First-principles data

Within r²SCAN, intermetallic Ti3TaRu2 (P4/mmm) is found to have a CIE 1976 lightness of 81, a CIELAB red-green coordinate a* of 1, a CIE b* of 2 and a chroma in the CIE L*a*b* colour space of 2. Within r2SCAN+rVV10, the barium gold phosphide Ba3Au2P4 (C2/m) is found to have a CIE 1976 lightness of 67, a CIELAB red-green coordinate a* of -2, a CIE b* of 3 and a chroma in the CIE L*a*b* colour space of 4. Within r²SCAN, the scandium ruthenium germanide Sc4Ru3Ge (R-3m) is found to have a CIE 1976 lightness of 72, a CIELAB red-green coordinate a* of 3, a CIE b* of 0.00 and a chroma in the CIE L*a*b* colour space of 3. Within r²SCAN, the calcium magnesium rhodium phosphide Ca2MgRh4P3 (P-4m2) is found to have a CIE 1976 lightness of 79, a CIELAB red-green coordinate a* of -3, a CIE b* of 5 and a chroma in the CIE L*a*b* colour space of 6. Within r²SCAN, intermetallic SrAg2Au3 (Cmcm) is found to have a CIE 1976 lightness of 85, a CIELAB red-green coordinate a* of -1, a CIE b* of 10 and a chroma in the CIE L*a*b* colour space of 10. ZrTiSbAs (P-3m1) was studied in r²SCAN, where its CIE 1976 lightness equals 75, its CIELAB red-green coordinate a* equals 2, its CIE b* equals 0.00 and its chroma in the CIE L*a*b* colour space equals 2. Within r²SCAN, the neodymium iridium boride NdIr2B2 (Fddd) is found to have a CIE 1976 lightness of 68, a CIELAB red-green coordinate a* of 0.00, a CIE b* of -5 and a chroma in the CIE L*a*b* colour space of 5. Within r²SCAN, the lanthanum lead phosphide La5Pb3P (P63/mcm) is found to have a CIE 1976 lightness of 74, a CIELAB red-green coordinate a* of -1, a CIE b* of 5 and a chroma in the CIE L*a*b* colour space of 5.